Simulation summary

crystal & space group & theory & remark & ΔE$_{mix}$ vs. P2/m MgPb$_{2}$SnTe$_{4}$ and P2/m MgPb$_{2}$SnS$_{4}$ [meV atom⁻¹] \\
\hline
MgPb$_{2}$SnTe$_{2}$S$_{2}$ & P2/m & LDA (VWN) & doubtful: it includes the strain energy of another functional's geometry & 90.01 \\